Calculated properties

1. low-density a-InGaZnO4 model with ρ = 4.75 g·cm⁻³, Zn atom (neighbours O at 1.85, 1.88 and 1.89 Å; nearest metal Zn at 2.73 Å; 2.55 Å from the defect) at an O vacancy holding two H (charge +1; as H2; the missing O was bonded to 1 Ga and 2 Zn; nearest metals Ga at 1.8 Å, Zn at 2.6 Å, Zn at 2.8 Å, In at 3.1 Å and Ga at 3.7 Å): LAK on r2SCAN geometries (remark: a learned potential made the glass; the structure isn't a minimum in HSE06; this form is never the stable one in HSE06) site-projected s spin magnetisation (PAW sphere) -0.002 electrons, α minus β p-electron population in the atom's PAW sphere 0.002 electrons, nd↑ − nd↓ in the atom's PAW sphere 0.009 electrons